Computed values

| Crystal | Space group | Case | Functional | Remark | Specific surface energy [J/m2] |
|---|---|---|---|---|---|
| tetragonal BaAgGa3 | I4mm | (100) slab, 4.5 Å slab | DFT-LDA | doubtful: it includes the strain energy of another functional's geometry | 1.01 |
| SrAu2ZnSn | I-4m2 | (100) surface, 4.4 Å film | r2SCAN+SOC | doubtful: it includes the strain energy of another functional's geometry | 0.85 |
| YPd2Sn | P63/mmc | (10-10) surface, 3.9 Å film | r2SCAN meta-GGA | - | 1.57 |
| MgScPd4Ga2 | R-3m | (10-10) surface, 3.8 Å film | optPBE-vdW | doubtful: it includes the strain energy of another functional's geometry | 1.27 |
| monoclinic Ti2V3C4 | C2/m | (001) slab, 12.7 Å slab | HSE06 hybrid DFT | doubtful: it includes the strain energy of another functional's geometry | 2.42 |
| Ti8In | I4/mmm | (001) surface, 3.9 Å film | PET-MAD-S 1.6 (machine-learned potential) | - | 1.72 |
| La6IrSn2 | P-62m | (10-10) surface, 7.3 Å film | vdW-DF-cx | doubtful: it includes the strain energy of another functional's geometry | 1.17 |
| orthorhombic Pd8Zn2As | Immm | (001) slab, 19.7 Å slab | PET-OMat-S (machine-learned potential) | - | 1.20 |
| tetragonal Sr4Mg3Ag | P4/mmm | (110) slab, 11.4 Å slab | HSE06 hybrid DFT | doubtful: it includes the strain energy of another functional's geometry | 0.50 |
| orthorhombic TiNb2Mo3 | Amm2 | (010) slab, 6.8 Å slab | HSE06 hybrid DFT | doubtful: it includes the strain energy of another functional's geometry | 2.75 |
| tetragonal Ti3CrRu4 | P4/mmm | (110) slab, 6.4 Å slab | GGA-PBEsol | - | 2.75 |
| trigonal WTiSiC3 | P3m1 | (11-20) slab, 6.3 Å slab | HSE06 hybrid DFT | doubtful: it includes the strain energy of another functional's geometry | 2.01 |
| rhombohedral Y2Pt6Si | R-3m | (0001) slab, 11.5 Å slab | GGA-PBEsol | - | 1.13 |
| orthorhombic La2NiSn4 | Amm2 | (110) slab, 8.0 Å slab | HSE12s | doubtful: it includes the strain energy of another functional's geometry | 1.03 |
| Y2Sc4Sn3O2 | I4/mmm | (101) surface, 8.5 Å film | GGA-PBEsol | - | 1.24 |
| hexagonal Co4PdNi | P-6m2 | (11-20) slab, 6.3 Å slab | HSE06 hybrid DFT | doubtful: it includes the strain energy of another functional's geometry | 1.56 |
| tetragonal KHBr2 | I4/mcm | (100) slab, 3.6 Å slab | HSE06 hybrid DFT | - | 0.11 |
| monoclinic Na2TlAs | P21/m | (010) slab, 9.1 Å slab | r2SCAN+D4 | - | 0.47 |
| rhombohedral MgSc2Pd4Sn | R-3m | (11-20) slab, 4.6 Å slab | GGA-PBEsol | - | 1.28 |
| monoclinic In3P2As | Cc | (010) slab, 18.9 Å slab | MACE-MPA-0 (machine-learned potential) | - | 0.50 |
| tetragonal Zr2Sn | P4/nmm | (100) slab, 6.1 Å slab | r2SCAN+rVV10 | - | 1.99 |
| orthorhombic RuAl2 | Fddd | (100) slab, 3.5 Å slab | HSE12 | doubtful: it includes the strain energy of another functional's geometry | 2.39 |
| trigonal Cd6S2Se3Te | P31m | (10-10) slab, 12.9 Å slab | MACE-MPA-0 (machine-learned potential) | - | 0.24 |
| ThCr2Si2-type BaRu2As2 | - | (101) slab, 11.8 Å slab | WC | doubtful: it includes the strain energy of another functional's geometry | 1.38 |